GdCd$_{7}$Zn$_{8}$AsTe$_{7}$Se$_{8}$ in Cm, No. 8, (010) surface plane | r2SCAN+rVV10 | E$_{surf}$: 0.53 J/m²
AgInHfS$_{4}$ in P4$_{1}$22, No. 91, (110) surface plane, slab: large | the study of adsorption in HSE06 (starting from r2SCAN+rVV10's structures) | CO adsorption energy (HSE06): -0.57 eV
Na$_{2}$Li$_{3}$Fe$_{5}$O$_{10}$ in P2$_{1}$/m, No. 11, (100) surface plane | r2SCAN+U+rVV10 | E$_{surf}$: 0.64 J/m²
LaBiGeO6 in P312 | DFT (r2SCAN) | shear elastic modulus: 55 GPa | modulus of elasticity: 146 GPa